With DFT (r2SCAN), we obtain for an O atom (bonded to 4 In; 3.16 Å from the defect) at an O vacancy holding two H (charge 0; as two H on metals; the missing O was bonded to 2 In and 2 Zn; nearest metals In at 2.0 Å, Zn at 2.2 Å, In at 2.3 Å, Zn at 2.5 Å and Zn at 3.5 Å) in low-density a-InGaZnO4 (ρ = 5.53 g/cm³) (remark: such values missed their lab check; a learned potential made the glass; the sign means little, as η is near 1) a quadrupole coupling C_Q of ¹⁷O of -1.46 MHz and a field-gradient asymmetry η of 0.99.